clean (110) surface of molybdenum, surface Mo atom (bonded to 10 Mo, and to O and S of the adsorbate; 0.1 Å above the adsorbate-free surface's top heavy atom; one of 2 alike) beside reacted SO2 (split into 2 × O (on Mo) and S (on Mo)), coverage 0.89 per nm²; r2SCAN on r2SCAN+rVV10 geometries (remark: other products may be lower); initial-state Bader charge of Mo (no core hole): 0.55 e; net Bader charge of the core-ionized molybdenum atom, core-hole charge included: 0.09 e; range of initial-state Mo 3d5/2 core-level shifts among like atoms (max − min): 0.14 eV
gaseous AlMe2(NH3), name: amminedimethylaluminium; binary-encounter-Bethe (BEB) theory on G0W0 levels//ωB97X-D3(BJ) (remark: not checked against measurements); electron-impact TICS at 50 eV: 14.1 Å²; electron-impact TICS at 70 eV: 14.3 Å²; electron-impact TICS at 100 eV: 13.4 Å²; electron-impact TICS at 200 eV: 10.2 Å²; electron-impact TICS at 500 eV: 5.76 Å²; electron-impact TICS at 1000 eV: 3.44 Å²